## GeY2Sb2Te7 [P3m1], -3% equibiaxial strain in (0001)
HSE06@PBE results
calculated band gap: 0.8 eV

## InSbNi2O6 [R3], +2% biaxial (0001) strain at constant perpendicular cell length
MACE-MPA-0 (machine-learned potential) results
strain energy per atom: 11.94 meV atom⁻¹
⟨σ∥⟩ (tension positive): 7.936 GPa

## TiO2-II [Pbcn], +1% uniaxial strain along [010]
GFN1-xTB (tight binding) results
hole effective mass (harmonic mean over directions): 1.076 mₑ
strain energy per atom: 0.429 meV atom⁻¹
uniaxial stress (tension positive): 1.585 GPa
measured: unstrained TiO2 (anatase, I41/amd): hole mass 0.8 m_e

## L10 FeNi [P4/mmm]
MACE-MPA-0 (machine-learned potential) results
formation energy: -0.1 eV per atom